[rev-vdW-DF2] bond-breaking step that turns adsorbed HfH(NH2)Cl into adsorbed HfH(NH2) plus chlorine adatom on Hf/N-terminated HfN(100): Hf-Cl bond length in the transition state (breaking bond) = 3.47 Å, imaginary frequency of the transition state (magnitude, rigid slab) = 63 cm^-1, net atomic Bader charges summed over the adsorbate in the transition state = -0.87 e, ZPE correction to the forward barrier = -0.02 eV